Compound; Symmetry; Method; net magnetization [Bohr magnetons per atom]
F₆LiOs; R3̄, rhombohedral; WC; 0.4